Crystal & Symmetry & System & Method & Remark & Result \\
\hline
low quartz (silicon(IV) oxide) & - & nearest-neighbor Mg$_{Si}$–Ga$_{Si}$ pair, charge 0, spin 1/2, about C1 symmetry & r²SCAN on HSE06 geometries & - & combined contribution of all gallium atoms to the net spin magnetisation 0.00 electrons; combined contribution of all magnesium atoms to the net spin magnetisation 0.00 electrons; combined contribution of all oxygen atoms to the net spin magnetisation 1.00 electrons; combined contribution of all silicon atoms to the net spin magnetisation 0.00 electrons \\
BaTiO$_{3}$ perovskite, 2 Ba replaced by K and 2 Ti replaced by Ta, 8 formula units & - & one quasi-random cell, stress-free & r²SCAN+rVV10 & not checked against measurements & ΔE vs. 0.75 BaTiO$_{3}$ (perovskite) + 0.25 KTaO$_{3}$ (perovskite) 46.4 meV per formula unit \\
(100)-oriented Si slab with a 2×1 reconstruction and every dimer atom singly terminated by Cl & - & one impact of a neutral 75 eV Ar atom, incident along the normal, aimed at a point 0.1 Å from the highest Si atom, on a line that passes 0.75 Å from Cl 1.9 Å above the top and 0.10 Å from Si at the top, slab at 0 K, depths below the host's highest atom, negative above it & r²SCAN molecular dynamics & one trajectory, not a mean & ΔPE at 19.6 fs 16.44 eV; ΔPE at 24.5 fs 5.82 eV; ΔPE at 63.1 fs 22.76 eV; ΔPE at 176 fs 47.53 eV; ΔPE at 296 fs 36.84 eV; ΔPE at 392 fs 28.30 eV \\
amorphous multicomponent oxide with In, Ga and Zn cations in a mole ratio of 1:1:4 & - & O atom (bonded to 1 Ga and 3 Zn; 2.72 Å from the defect) at an O vacancy with one H 3.8 Å away (charge -1; as H on metal; the missing O was bonded to 1 In, 1 Ga and 2 Zn; the metals nearest to the vacant site are Zn at 1.6 Å, In at 1.6 Å, Zn at 2.1 Å, Zn at 2.4 Å and Ga at 2.9 Å) & LAK on r²SCAN geometries & such values missed their lab check; a learned potential made the glass; it may ionize in a larger cell; metals trap two of the electrons, and in HSE06 such forms are almost never as stable as charge +1 & ¹⁷O quadrupole coupling constant (C_Q) -2.55 MHz \\
W2N & I41/amd & free-standing 0.21 nm thick (100) film, 1 atomic layer, 300 K, current along [010] & r2SCAN & not checked against measurements; magnetic here, unlike the bulk, perhaps spuriously & ballistic conductance normalised to width 2.03 G₀/nm; ballistic conductance per unit cross-sectional area 0.732 ×10¹⁵ S/m²; ballistic conductance per unit area normalised by its bulk value 0.833; relative conductivity σ/σ$_{bulk}$ (constant-τ approximation, same τ for both) 0.680; relative contribution of the higher-conductance spin channel to the ballistic conductance 50 % \\
otherwise uncovered germanium (001) surface with 2×1 periodicity & - & reaction Br* + H* → HBr(g) (recombinative desorption) at facing atoms of two dimer rows (Ge-Br and Sn-H), 2.56 nm² cell & RPBE//r²SCAN+rVV10 & not checked against measurements & overall reaction energy, products separated 0.78 eV; reaction energy with products still adsorbed 0.77 eV; energy needed to release the adsorbed product into the gas phase 0.01 eV \\
Pt-atom interstitial in amorphous SiCN:H film material with hydrogen concentration of 39 at.% & - & charge +3, Fermi level at mid-gap, mean over cells' lowest sites & DD-PBE0 on r²SCAN geometries & not checked against measurements; the glass is a bond-switching model; charge or spin leaves the guest in some cells; the glass settled further in some cells; this method may prefer other sites & solution energy with a gas-phase Pt atom as reference 1.80 eV \\
the reaction AlH(CH3)2* → Al(CH3)2* + H* on Al/Rh-terminated RhAl(110) precovered with 5.9 Cl per nm² & - & 1.01 nm² cell & RPBE//rev-vdW-DF2 & the layer rearranges into a higher form than its reference, and a lower one may exist; the clean surface's value is doubtful & difference in gas-referenced transition-state energy between the covered and clean surfaces (covered − clean) 0.74 eV \\
diamond(111), with one H on each top C atom & - & etch step (*C)3CH + HF(g) → (*C)2CHF + *CH (HF breaking the C-C back bond), 0.88 nm² cell & r²SCAN+rVV10 & charges from the smooth valence density & AIM atomic charge of the reacting F at the TS geometry -0.64 e; AIM atomic charge of the reacting H at the TS geometry -0.04 e \\
6-atom Al cluster on β-Si$_{3}$N$_{4}$(10$\bar{1}$0) with 4.5 NH$_{2}$ and 4.5 NH per nm² & - & lowest form found, unreacted with the surface & r²SCAN+rVV10 & this method missed its lab check; may include a change of the surface itself & energy gain per atom on clustering of isolated adatoms (positive if clustering is favourable) 1.25 eV; detachment energy of one atom to an isolated adatom 1.80 eV \\
*HCOOH → *HCOO + *H on (CH$_{3}$)$_{3}$CN*-precovered Mo(110), 2.9 (CH$_{3}$)$_{3}$CN* nm⁻² & - & 1.75 nm² cell & RPBE//rev-vdW-DF2 & the clean surface's cell may differ in width & difference in gas-referenced transition-state energy between the covered and clean surfaces (covered − clean) 0.61 eV \\
gas-phase protolysis Rh(MeCp)(chd) + HI → Rh(chd)I + MeCpH & - & MeCpH: 1-methylcyclopentadiene, chd: 1,3-cyclohexadiene & transition-state theory with Eckart tunneling on ωB97M-V//ωB97X-D3(BJ) & this method missed its lab check on rates & log10 P$_{rxn}$ (per collision, T = 100 °C, high-pressure limit) -12.6; log10 P$_{rxn}$ (per collision, T = 200 °C, high-pressure limit) -10.8; log10 P$_{rxn}$ (per collision, T = 300 °C, high-pressure limit) -9.7; log10 P$_{rxn}$ (per collision, T = 400 °C, high-pressure limit) -8.9 \\